With HSE06, we obtain for Sc3Hf9Al22Ga2 (space group P1) (close pair) (remark: doubtful: it includes the strain energy of another functional's geometry) an interaction energy of the pair (negative for attraction) of -0.023 eV.
Calculations on RhIr13Ti2 (space group P42/mcm) (dopant pair: middle) with PET-MAD-S 1.6 (machine-learned potential) yield an interaction energy of the pair (negative for attraction) of 0.005 eV.
With HSE06, we obtain for Th9Li18As16Se2 (space group R3m) (dopants far apart) (remark: doubtful: it includes the strain energy of another functional's geometry) an interaction energy of the pair (negative for attraction) of 0.051 eV.
Calculations on ReSi5N8 (space group P1) (closely spaced impurity pair) with HSE06 (remark: doubtful: the reference from which the result counts may be unsound) yield an interaction energy of the pair (negative for attraction) of -1.259 eV.
With PET-OMAD-S+D3(BJ) (machine-learned potential), we obtain for Zr3PTe14 (space group Cm) (dopant pair: middle) (remark: doubtful: the cells may differ in a second way, such as a distortion that only some of them made, so their differences needn't come from the stated change) an interaction energy of the pair (negative for attraction) of -0.107 eV.
Calculations on Pt7SbS8 (space group C2) (close pair) with LDA (remark: doubtful: it includes the strain energy of another functional's geometry) yield an interaction energy of the pair (negative for attraction) of -0.909 eV.
Calculations on Hg2Ag4Ge2PS7 (space group C2) (dopant pair: middle) with PET-OMAD-S (machine-learned potential) yield an interaction energy of the pair (negative for attraction) of 0.137 eV.
With PBEsol, we obtain for Ge23Se (space group P1) (far pair) (remark: doubtful: the cells may differ in a second way, such as a distortion that only some of them made, so their differences needn't come from the stated change) an interaction energy of the pair (negative for attraction) of -0.244 eV.
With vdW-DF3-opt1, we obtain for Sc7BiTe2Se2 (space group P1) (close pair) (remark: doubtful: it includes the strain energy of another functional's geometry) an interaction energy of the pair (negative for attraction) of -0.810 eV.
Calculations on PdFe7B4 (space group Amm2) (dopants far apart) with SevenNet-0 (machine-learned potential) yield an interaction energy of the pair (negative for attraction) of -0.289 eV.
Calculations on Ta6S11Br (space group P3) (dopants far apart) with rVV10 (remark: doubtful: the cells may differ in a second way, such as a distortion that only some of them made, so their differences needn't come from the stated change) yield an interaction energy of the pair (negative for attraction) of -0.214 eV.
Calculations on Bi6S11I (space group C2/m) (closely spaced impurity pair) with r2SCAN+D4 (remark: doubtful: it includes the strain energy of another functional's geometry) yield an interaction energy of the pair (negative for attraction) of -1.641 eV.
Calculations on Zn3Zr16Hf2N3 (space group P1) (dopant pair: middle) with MACE-MPA-0 (machine-learned potential) yield an interaction energy of the pair (negative for attraction) of -0.001 eV.
Calculations on PbSn5SiO8 (space group P1) (closely spaced impurity pair) with PET-OMAD-S (machine-learned potential) (remark: doubtful: the cells may differ in a second way, such as a distortion that only some of them made, so their differences needn't come from the stated change) yield an interaction energy of the pair (negative for attraction) of -0.025 eV.
Calculations on Pt3Na3K3SbTe5 (space group Cm) (closely spaced impurity pair) with HISS (remark: doubtful: it includes the strain energy of another functional's geometry) yield an interaction energy of the pair (negative for attraction) of -0.242 eV.
With r2SCAN, we obtain for Ga4In4SiP5Sb2 (space group P3m1) (dopants far apart) (remark: doubtful) an interaction energy of the pair (negative for attraction) of -0.446 eV.
With LDA, we obtain for Bi8Se5Cl (space group R-3m) (dopants far apart) (remark: doubtful: it includes the strain energy of another functional's geometry) an interaction energy of the pair (negative for attraction) of 0.247 eV.
Calculations on GaAl11Cu2Ti2 (space group P1) (closely spaced impurity pair) with CHGNet 0.3.0 (machine-learned potential) (remark: doubtful: the cells may differ in a second way, such as a distortion that only some of them made, so their differences needn't come from the stated change) yield an interaction energy of the pair (negative for attraction) of -0.025 eV.
Calculations on Zn4AuP7 (space group P1) (close pair) with r2SCAN+SOC (remark: doubtful: it includes the strain energy of another functional's geometry) yield an interaction energy of the pair (negative for attraction) of -0.658 eV.
Calculations on Al4PbV7C4 (space group P-6m2) (dopant pair: middle) with HSE06 (remark: doubtful: it includes the strain energy of another functional's geometry) yield an interaction energy of the pair (negative for attraction) of 0.298 eV.
Calculations on V2WO5N (space group Cmm2) (closely spaced impurity pair) with HSEsol (remark: doubtful: it includes the strain energy of another functional's geometry) yield an interaction energy of the pair (negative for attraction) of 0.035 eV.
With vdW-DF3-opt1, we obtain for Zr3Ca3Te3S2O16 (space group P1) (dopant pair: middle) (remark: doubtful: it includes the strain energy of another functional's geometry) an interaction energy of the pair (negative for attraction) of -0.095 eV.
With HSE06, we obtain for Al13Ge2P10Sb5 (space group P1) (dopant pair: middle) (remark: doubtful: it includes the strain energy of another functional's geometry) an interaction energy of the pair (negative for attraction) of -0.256 eV.
With HSE06, we obtain for Rh8ReNb7 (space group I4/mmm) (dopant pair: middle) (remark: doubtful: it includes the strain energy of another functional's geometry) an interaction energy of the pair (negative for attraction) of 0.516 eV.